Computed values

Formula; Case; Theory; Remark; Result
the reaction HI* → H* + I* on Ru(0001) precovered with 11.8 O per nm²; 1.02 nm² cell; harmonic transition-state theory on RPBE//rev-vdW-DF2; the saddle is mainly another motion than the bond's breaking; base-10 logarithm of the per-site reverse rate constant in s⁻¹ at 300 °C and unit coverages 6.9
formation of 2 O* from surface-bound O2 on the (211) facet of Rh with CH2CHCH2 already adsorbed at an areal density of 2.8 nm⁻²; slab cell with a surface area of 1.07 nm²; harmonic transition-state theory on rev-vdW-DF2; "this method missed its lab check on clean surfaces' barriers; the layer rearranges into a higher form than its reference, and a lower one may exist"; base-10 logarithm of the per-site reverse rate constant in s⁻¹ at 300 °C and unit coverages -7.1
the reaction Ni(iPr-dad)* → Ni* + iPr-dad* on Ni/Si-terminated NiSi(010) (axes b < a < c); iPr-dad: 1,4-diisopropyl-1,4-diazabutadiene; harmonic transition-state theory on r2SCAN+rVV10//rev-vdW-DF2; the same calculation in rev-vdW-DF2 missed its lab check on barriers; base-10 logarithm of the per-site reverse rate constant in s⁻¹ at 300 °C and unit coverages 6.1
the reaction Si2H6* → SiH3SiH2* + H* on Ni-terminated δ-Ni2Si(100) (axes b < a < c) precovered with 5.7 CO per nm²; 1.05 nm² cell; harmonic transition-state theory on r2SCAN+rVV10//rev-vdW-DF2; "the same calculation in rev-vdW-DF2 missed its lab check on clean surfaces' barriers; the layer rearranges into a higher form than its reference, and a lower one may exist"; base-10 logarithm of the per-site reverse rate constant in s⁻¹ at 300 °C and unit coverages 9.0
reaction ScI* + H* → Sc* + HI* on Sc/Si-terminated ScSi(010) (axes c < a < b); -; harmonic transition-state theory on rev-vdW-DF2; "this method missed its lab check on barriers; the saddle is mainly another motion than the bond's breaking"; base-10 logarithm of the per-site reverse rate constant in s⁻¹ at 300 °C and unit coverages 12.9
reaction Ir(cod)(Cp)* + O* → Ir(cod)* + cyclo[CH(O)CHCHCHCH]* on Ir(211); cod: 1,5-cyclooctadiene; harmonic transition-state theory on rev-vdW-DF2; "this method missed its lab check on barriers; the saddle is only one stage's, and another may be higher; the barrier may be far too high, as the path may not begin at the reactant's lowest pose; DFT didn't follow the whole path"; base-10 logarithm of the per-site reverse rate constant in s⁻¹ at 300 °C and unit coverages -20.3
SiH2I2* dissociation to SiHI2* + H* on the Co/Si termination of CoSi(100), Cp-precovered at 1.9 nm⁻²; slab cell with a surface area of 1.56 nm²; harmonic transition-state theory on optB88-vdW//rev-vdW-DF2; the same calculation in rev-vdW-DF2 missed its lab check on clean surfaces' barriers; "base-10 logarithm of the per-site reverse rate constant in s⁻¹ at 300 °C and unit coverages 10.0; log10 of the reactive sticking probability at 300 °C, assuming no blocking by the layer 0.0"
reaction SiH3CH3* → CH3* + SiH3* on Ru/Si-terminated CsCl-type RuSi(110) precovered with 7.2 Cl per nm²; slab cell with a surface area of 0.97 nm²; harmonic transition-state theory on RPBE//rev-vdW-DF2; "the surface itself rearranges; the layer rearranges into a higher form than its reference, and a lower one may exist; the barrier may be too high, as the path starts above the reactants' lowest state"; base-10 logarithm of the per-site reverse rate constant in s⁻¹ at 300 °C and unit coverages 2.7
decomposition of surface-bound H2O2 to 2 surface-bound OH fragments on the W(110) facet; -; harmonic transition-state theory on rev-vdW-DF2; "this method missed its lab check on barriers; no saddle, as the path falls straight to the products; a reactant or product has no intact minimum"; base-10 logarithm of the per-site reverse rate constant in s⁻¹ at 300 °C and unit coverages -30.0
surface reaction H2O_ads → OH_ads + H_ads on Mo(321) with 2.7 × 10¹⁴ cm⁻² of preadsorbed CH2CHCH2; slab cell with a surface area of 1.11 nm²; harmonic transition-state theory on RPBE//rev-vdW-DF2; -; base-10 logarithm of the per-site reverse rate constant in s⁻¹ at 300 °C and unit coverages -1.8
surface reaction CH2CCN* → CH2CC* + N* over θ-CuAl2(101) (Al/Cu termination); -; harmonic transition-state theory on rev-vdW-DF2; "this method missed its lab check on barriers; the surface itself rearranges"; base-10 logarithm of the per-site reverse rate constant in s⁻¹ at 300 °C and unit coverages -0.9
reaction Mo(PF3)* → Mo* + PF3* on Mo/Si-terminated tetragonal MoSi2(110); -; harmonic transition-state theory on rev-vdW-DF2; "this method missed its lab check on barriers; the saddle has no imaginary mode on a rigid slab"; base-10 logarithm of the per-site reverse rate constant in s⁻¹ at 300 °C and unit coverages 11.4
the reaction SiH3Cl* → SiH3* + Cl* on Si-terminated Mo3Si(110) precovered with 5.9 I per nm²; 1.35 nm² cell; harmonic transition-state theory on RPBE//rev-vdW-DF2; an adsorbed state may be short-lived; base-10 logarithm of the per-site reverse rate constant in s⁻¹ at 300 °C and unit coverages 9.8
SiClI2* dissociation into SiI2* and Cl* on the Si-terminated C49-TiSi2(021) surface (a < c < b); -; harmonic transition-state theory on RPBE//rev-vdW-DF2; "an adsorbate has partly split; the surface itself rearranges"; base-10 logarithm of the per-site reverse rate constant in s⁻¹ at 300 °C and unit coverages 1.9
the reaction Si3H8* → SiH3SiH2* + SiH3* on Si-terminated CoSi2(111) precovered with 5.4 Co per nm²; 1.12 nm² cell; harmonic transition-state theory on r2SCAN+rVV10//rev-vdW-DF2; "the same calculation in rev-vdW-DF2 missed its lab check on clean surfaces' barriers; may include the slab's own magnetism; the program warned about an electronic state; the path may rise further; only an estimate, as no saddle converged"; base-10 logarithm of the per-site reverse rate constant in s⁻¹ at 300 °C and unit coverages -12.2
fragmentation of cyclo[CH(SiI3)CHCHCHCH] into Cp and SiI3 (all species adsorbed) on the (210) plane of HfSi (Si termination, axes ordered b < c < a); -; harmonic transition-state theory on optB88-vdW//rev-vdW-DF2; "the same calculation in rev-vdW-DF2 missed its lab check on barriers; an adsorbate has partly split; it probably has a faster way to split; further bonds break past the saddle"; base-10 logarithm of the per-site reverse rate constant in s⁻¹ at 300 °C and unit coverages -4.2
loss of one Br atom from adsorbed SiBr3N(CH3)2 to the surface, forming SiBr2N(CH3)2* and Br*, on Si-terminated Mo5Si3(110); -; harmonic transition-state theory on RPBE//rev-vdW-DF2; -; "base-10 logarithm of the per-site reverse rate constant in s⁻¹ at 300 °C and unit coverages -0.8; log10 γ at 300 °C, γ = reaction probability per gas-surface collision -15.0"
the reaction SiH2I2* → SiHI2* + H* on Si-terminated NbSi2(10-12) precovered with 3.9 N(CH3)2 per nm²; 1.53 nm² cell; harmonic transition-state theory on optB88-vdW//rev-vdW-DF2; "the same calculation in rev-vdW-DF2 missed its lab check on clean surfaces' barriers; the surface itself rearranges; a bond is so stretched that an adsorbate may be little more than its pieces; the layer rearranges into a higher form than its reference, and a lower one may exist; an adsorbed state may be short-lived; only an estimate, as no saddle converged"; base-10 logarithm of the per-site reverse rate constant in s⁻¹ at 300 °C and unit coverages 2.5
reaction TiCpCl3* → TiCpCl2* + Cl* on Si/Ti-terminated Ti5Si3(0001); -; harmonic transition-state theory on optB88-vdW//rev-vdW-DF2; "the same calculation in rev-vdW-DF2 missed its lab check on barriers; the program warned about an electronic state; an adsorbate's ring lies on the surface, and has nearly left its metal; the path may rise further; it probably has a faster way to split; only an estimate, as no saddle converged"; base-10 logarithm of the per-site reverse rate constant in s⁻¹ at 300 °C and unit coverages -9.1
the reaction Ir(C2H4)2(Cp)* → Ir(cyclo[CCHCHCHCH])(C2H4)2* + H* on Al/Ir-terminated IrAl(110); -; harmonic transition-state theory on RPBE//rev-vdW-DF2; an adsorbate's ring lies on the surface, and has nearly left its metal; base-10 logarithm of the per-site reverse rate constant in s⁻¹ at 300 °C and unit coverages 3.3
reaction Zr(CH3)Cp2Cl* + H* → ZrCp2Cl* + CH4* on Al-terminated D023-ZrAl3(110); -; harmonic transition-state theory on RPBE//rev-vdW-DF2; -; base-10 logarithm of the per-site reverse rate constant in s⁻¹ at 300 °C and unit coverages -4.3
Al(CH3)3* dissociation to Al(CH3)2* + CH3* on Ni-precovered NiAl(110) (Al/Ni termination, 22.4 Ni adatoms nm⁻²); slab cell with a surface area of 0.94 nm²; harmonic transition-state theory on r2SCAN+rVV10//rev-vdW-DF2; "the same calculation in rev-vdW-DF2 missed its lab check on clean surfaces' barriers; may include the slab's own magnetism; an adsorbed state may be short-lived; the surface itself rearranges; the program warned about an electronic state; the layer rearranges into a lower form than its reference"; base-10 logarithm of the per-site reverse rate constant in s⁻¹ at 300 °C and unit coverages 8.2
Si2H6* → SiH3SiH2* + H* step on Si-terminated t-WSi2(112) at a N(CH3)2 precoverage of 4.0 nm⁻²; slab cell with a surface area of 1.24 nm²; harmonic transition-state theory on RPBE//rev-vdW-DF2; -; "base-10 logarithm of the per-site reverse rate constant in s⁻¹ at 300 °C and unit coverages 1.0; log10 of the reactive sticking probability at 300 °C, assuming no blocking by the layer -17.8"
AlH(CH3)2(ad) → Al(CH3)2(ad) + H(ad) on Al/Sc-terminated Al3Sc(111) precovered with 8.6 × 10¹⁴ Br atoms/cm²; slab cell with a surface area of 1.16 nm²; harmonic transition-state theory on rev-vdW-DF2; "this method missed its lab check on clean surfaces' barriers; the layer rearranges into a higher form than its reference, and a lower one may exist; an adsorbed state may be short-lived; the saddle has no imaginary mode on a rigid slab"; base-10 logarithm of the per-site reverse rate constant in s⁻¹ at 300 °C and unit coverages 7.3